Simulation summary

rev-vdW-DF2//r2SCAN+rVV10 run on SiMe3Cl adsorbed on GaN(0001), with three F for every four top Ga atoms, coverage 0.95 per nm², reacted: split into SiC3H9 (on F) and Cl (on Ga), 1 Si-Cl bond opened (remark: not checked against measurements; the slab has an unscreened polarization field; other products may be lower) finished: reactive adsorption energy from the gas (negative if exothermic) = -1.82 eV